Computed values

Within PET-MAD-S 1.6 (machine-learned potential), the (110) facet of cubic potassium antimonide (film 8.9 angstroms in thickness) is found to have a specific surface energy of 0.3 J m⁻².
Within PBE, the (010) facet of Ca<sub>4</sub>CTeI<sub>2</sub> (space group C2/m, no. 12) (film 6.2 angstroms in thickness) is found to have a specific surface energy of 0.4 J m⁻².